Calculated properties

* amorphous MoO₃ with 4.1 × 10¹⁴ OH/cm² (model of Mo native oxide), bis(2,4-dimethylpentadienyl)ruthenium adsorbed, surface cell area 1.46 nm²: r2SCAN+rVV10 (remark: a structure isn't fully relaxed; includes a surface proton's move; its electronic state is in doubt; one patch of a glass that a learned potential made) shortest adsorbate–surface Ru–O distance (Ru of the adsorbate, O of the surface) 2.06 Å, percentage elongation of the most stretched Ru-C bond of the adsorbate 6 %, total Bader charge of the adsorbed molecule 1.68 e
* one Sn atom on free-standing monolayer 1T-TiS2 with one S vacancy in the upper face: HSE06+rVV10 on r2SCAN+rVV10 geometries (remark: the same calculation in r2SCAN+rVV10 missed its lab check) adsorption energy at the most stable site, relative to the isolated atom (positive = bound) 3.07 eV, saddle-point energy for permeation relative to the free atom -0.14 eV, lowest-energy-site energy with respect to an adatom on the pristine monolayer 0.07 eV, energy of the penetration transition state referenced to the adatom on the pristine sheet 3.01 eV
* amorphous Si₃N₄ substrate (NH₂ density 4.3/nm², NH density 4.3/nm²) after HF-eliminating chemisorption of the MoF₆ precursor on N-H* to give N-MoF₅*, reaction MoF5* + H2 → MoHF4* + HF, surface cell area 1.16 nm², p = 10 Pa: transition-state theory on r2SCAN+rVV10 (remark: not checked against measurements; its edge-sharing tetrahedra may be unusually reactive; one patch of a glass that a learned potential made; the precursor's own reaction is doubtful; the saddle may be that of another motion; the slab has a lower form) log10 of the net turnover frequency in s⁻¹ at 150 °C, neglecting competing reactions -13.7, log10 of the net turnover frequency in s⁻¹ at 250 °C, neglecting competing reactions -10.0, log10 of the net turnover frequency in s⁻¹ at 350 °C, neglecting competing reactions -7.6, log10 of the net turnover frequency in s⁻¹ at 450 °C, neglecting competing reactions -5.9
* gaseous Si(vinyl)F2, name: difluoro(vinyl)silicon: ωB97M-V//ωB97X-D3(BJ) silicon 3p content of the orbital containing the added electron in the relaxed negative ion 41 %, silicon 3s content of the orbital containing the added electron in the relaxed negative ion 29 %, fluorine 2p content of the orbital containing the added electron in the relaxed negative ion 10 %, carbon 2p content of the orbital containing the added electron in the relaxed negative ion 8 %, added-electron orbital character not attributable to occupied free-atom shells (geometry-optimized anion) 5 %, rms radius of the added electron's orbital at the anion equilibrium geometry 1.8 Å
* 3-monolayer-thick MoSe₂ film stacked AbA/BcB/AbA, sites labeled bottom to top, uppercase for anions, carriers induced equally by top and bottom gates, Fermi-Dirac occupations at 300 K, frozen geometry, potential in the vacuum above minus that below, each extrapolated to midway between the highest and lowest atoms: r2SCAN+rVV10 (remark: this method missed its lab check) potential step at a p-type carrier density of 3×10¹³ cm⁻² 0.0 mV, potential step at a p-type carrier density of 1×10¹³ cm⁻² 0.0 mV, potential step at a p-type carrier density of 0.3×10¹³ cm⁻² 0.0 mV, electrostatic potential jump in the absence of free carriers 0.0 mV, potential step ΔV at 0.3×10¹³ cm⁻² electron doping 0.0 mV, potential step ΔV at 1×10¹³ cm⁻² electron doping 0.0 mV
* interstitial H near the interface of amorphous SiO2 on amorphous InGaZnO4 (model 2), 2.0 Å into the amorphous SiO2 from interface 2, bonded to 1 O at charge +1, bonded to 1 Ga + 1 In at charge -1: TASK (remark: one site in one model; shallow levels aren't counted) stable charge state q for any E_F in the a-InGaZnO₄ gap 1 e
* CH₃C(O)CHC(CH₂)O* + O* → CH₂C(O)CHC(CH₂)O* + OH* step on the (111) surface of Ni: optB88-vdW//rev-vdW-DF2 (remark: the same calculation in rev-vdW-DF2 missed its lab check; the barrier may be too low, as DFT didn't follow the whole path) energy barrier measured from the isolated adsorbed reactants 0.96 eV
* clean Mo(110), surface Mo atom (bonded to 10 Mo, and to O of the adsorbate; level with the adsorbate-free surface's top heavy atom; one of 2 alike) beside reacted H2O (split into OH (on Mo) and H (on Mo)), 0.89 nm⁻² coverage: RPBE ΔSCF on r2SCAN+rVV10 geometries (remark: other products may be lower) Mo 3d5/2 binding energy (referenced to the Fermi level, calibrated to one measured line) 227.80 eV, Mo 3d5/2 chemical shift referenced to the substrate's own Mo 3d5/2 line -0.10 eV
* the reaction SiH3N(CH3)2* → SiH2N(CH3)2* + H* on Si-terminated tetragonal MoSi2(112): harmonic transition-state theory on r2SCAN+rVV10//rev-vdW-DF2 (remark: the same calculation in rev-vdW-DF2 missed its lab check on barriers; the saddle has no imaginary mode on a rigid slab) log10 of the rate constant of the forward reaction in s⁻¹ at 200 °C 7.4, log10 of the rate constant of the forward reaction in s⁻¹ at 300 °C 8.1, log10 of the rate constant of the forward reaction in s⁻¹ at 400 °C 8.6, log10 of the backward rate constant in site⁻¹ s⁻¹ at 300 °C and unit coverages -1.3, log10 of the reactive sticking probability at 300 °C 0.0
* clean Al₀.₅Ga₀.₅N(101̄0) surface, reaction NH3(g) → NH2* + H* (dissociative adsorption; NH2 goes to the Ga atom and H to the N atom) at two bonded surface atoms (bare Ga and bare N), 1.27 nm² supercell: RPBE//r2SCAN+rVV10 (remark: not checked against measurements; one random arrangement of the alloy; the adsorbed state is at another site) adsorption energy before reaction (negative if bound) -1.38 eV
* substrate-free HfO₂ film with a thickness of 8 cation layers, cut parallel to the (011) plane of the polar Pca21 crystal, P ∥ c, 3 HCl(ads) per face, 37 Å² cell: r2SCAN on r2SCAN+rVV10 geometries (remark: not checked against measurements; includes the effect of the field from its faces' net charge; it may have no barrier to the lower form; rough, as the bare film leaves this phase; only metastable) adsorption energy per HCl relative to the bare film (negative if favorable) -1.102 eV
* W (Im-3m), interstitial C at the 1/2⟨111⟩ edge dislocation, Burgers vector 1/2⟨111⟩, line along ⟨112⟩, glide plane (110), one defect per 7.7 Å of line: DFT (PBEsol) distance between C and its closest neighboring atom at the core 2.06 Å, Löwdin atomic charge of C at the dislocation core -0.70 e, distance of the lowest-energy site from the dislocation core centre 1.9 Å, excess Voronoi volume of the lowest-energy site, evaluated in the undecorated dislocation core 5.7 %
* amorphous InGaZnO4 of low density (5.53 g/cm³), Ga atom (bonded to 4 O; 3.50 Å from the defect) at interstitial H (charge -1; as a hydroxyl; nearest metals Ga at 2.4 Å, Zn at 2.5 Å, Zn at 2.5 Å, Zn at 2.9 Å and Ga at 3.1 Å): HSE06 on r2SCAN geometries (remark: such values missed their lab check; a learned potential made the glass; it may ionize in a larger cell; metals trap two of the electrons, and in HSE06 such forms are almost never as stable as charge +1; includes a lasting rearrangement of the glass) C_Q(⁷¹Ga) 16.5 MHz
* monoclinic zirconium(IV) oxide (P2₁/c), Hᵢ-N(O) complex, charge -1, spin 1/2, on the O site with 3 Zr at a mean 2.09 Å, about C1 symmetry, nucleus: Zr with 7 O at 2.03 to 2.28 Å, 3.35 Å from the atom with the most spin: PBEsol on HSE06 geometries (remark: not checked against measurements; this charge is never the stable one) quadrupole interaction constant eQV_zz/h for zirconium-91 -21.9 MHz
* initially bare Si(100), with buckled dimers (p(2×2)), after adsorbing 5.1 H per nm², 1.18 nm² cell: r2SCAN+rVV10 q_H from Bader charge analysis, averaged over added H with 1 Si in the first coordination shell -0.67 e, r(H-Si), average bond length for added H atoms bonded to 1 Si 1.493 Å
* GaFBr₂⁺ → Br⁺ + GaFBr in the gas phase: ωB97M-V//ωB97X-D3(BJ) (remark: not checked against measurements) dissociation energy at 0 K 4.28 eV